α-cristobalite SiO2(101) with 4.9 single silanols per nm², C atom (in C6H16NSi; bonded to 3 H and C; one of 2 alike) of the adsorbed product of the step O-H* + SiMe3(NEt2) → O-SiMe2(NEt2)* + CH4, coverage 0.61 per nm² / r2SCAN+rVV10 (remark: the product may have lower forms) / length of the C–H bond 1.09 angstrom / internuclear distance of the carbon-carbon bond 1.52 angstrom / vertical position with respect to the top non-H surface atom prior to adsorption 1.7 angstrom